Calculated properties

Formula & Symmetry & System & lab value & Method & Remark & Result \\
\hline
YbBr₂ & Pbcn & - & - & r²SCAN+rVV10 & - & phonon free energy at 50 K 15 meV/atom; phonon free energy at 100 K 6 meV/atom; phonon free energy at 200 K -27 meV/atom; phonon free energy at 298 K -73 meV/atom; phonon free energy at 600 K -256 meV/atom; phonon free energy at 1000 K -559 meV/atom \\
InSb-IV & Cmcm & at 300 K & InSb (F-43m): thermal conductivity = 16 W/(m K) (300 K, lattice part), thermal conductivity = 18 W/(m K) (1e+17 carriers per cm³, 273 K, n-type) & r²SCAN+rVV10 & metallic, and in good metals electrons carry most of the heat; the lattice part leaves out scattering by electrons, so may be too high & electronic thermal conductivity at room temperature from the Wiedemann–Franz law (r2SCAN) 26 W/mK; lattice contribution to the thermal conductivity parallel to a 3.1 W/mK; lattice thermal conductivity κl in the b direction 1.8 W/mK; phonon thermal conductivity parallel to c 0.54 W/mK \\
Li₂In₂SiS₆ & Cc & - & - & r²SCAN & - & VBM shift per unit temperature at room temperature excluding lattice expansion 0.46 meV/K; shift of the valence band top due to zero-point vibrations in a fixed cell 114 meV; phonon-induced shift of the valence band top at room temperature in a fixed cell 207 meV \\
Ba₄IrO₆ & R-3c & - & - & HSE & - & high-frequency dielectric constant ε∞ 4.37; refractive index (RI) 2.09; optical birefringence 0.059; reflectance R (hν < Eg) 0.125; αe 24.2 Å³ per formula unit \\
NiGa₂S₄ & C2 & at 600 K & - & r²SCAN & - & lattice thermal conductivity κL 1.9 W/mK; isotope-pure lattice thermal conductivity (LTC) 1.9 W/mK; phonon thermal conductivity κph in grains of size 100 nm 1.5 W/mK; phononic thermal diffusivity 0.98 mm²/s; volumetric heat capacity at constant volume 1.96 MJ/(m³ K); specific-heat-weighted anharmonic phonon linewidth in percent of frequency 3.2 \\
C₁₀H₂₆O₆P₂Sn & P-1 & holes in the valence band & - & HSE06 with spin–orbit coupling & The holes are so heavy that they may hop rather than move in bands, which the calculation assumes & max. power factor/τ (T = 300 K) 4.6 ×10¹⁰ W/(m K² s); max. power factor/τ (T = 600 K) 4.4 ×10¹⁰ W/(m K² s); max. power factor/τ (T = 900 K) 3.5 ×10¹⁰ W/(m K² s) \\
hexagonal antiperovskite Ba₃SbN & P6₃/mmc & - & - & HSE06 with spin–orbit coupling & - & intrinsic Seebeck coefficient at 900 K 50 μV/K \\
BaSrCa₂Te₄ & P2/m & - & - & r²SCAN+rVV10 & - & first moment of the normalized barium partial phonon density of states 90 cm-1; first moment of the normalized strontium partial phonon density of states 102 cm-1; first moment of the normalized calcium partial phonon density of states 152 cm-1; first moment of the normalized tellurium partial phonon density of states 89 cm-1 \\
HgGeTe & P3m1 & - & - & r²SCAN+rVV10 & - & Hg RMS displacement per axis at 298 K 0.144 angstrom; Ge RMS displacement per axis at 298 K 0.134 angstrom; Te RMS displacement per axis at 298 K 0.122 angstrom \\
Sb₂O₂(SO₄) & P2₁2₁2 & - & - & r²SCAN+rVV10 & - & E_form -1.5 eV/atom \\
K3NaP2O6F2 & P-3m1 & holes & - & r²SCAN with spin–orbit coupling & - & max. power factor/τ (T = 300 K) 9.2 ×10¹⁰ W/(m K² s); max. power factor/τ (T = 600 K) 18 ×10¹⁰ W/(m K² s); max. power factor/τ (T = 900 K) 19 ×10¹⁰ W/(m K² s) \\
LiInMo₃O₈ & P3m1 & - & - & r²SCAN+U & - & highest polar LO phonon frequency 843 cm-1 \\